Compound & Case & Functional & Remark & Distance from Hf to its nearest bonded O neighbour [Å] & Largest bonded Hf–O distance [Å] & d(Hf–O_ads) [Å] \\
\hline
bare monoclinic HfO2(001) & surface Hf atom (bonded to 6 O, and to O of the adsorbate; 1.1 Å below the adsorbate-free surface's top heavy atom) beside intact adsorbed MeOH, coverage 0.95 per nm² & r2SCAN+rVV10 & the surface is metastable, as it has a lower form; at best metastable, as a reacted form is lower & 1.98 & 2.64 & 2.46 \\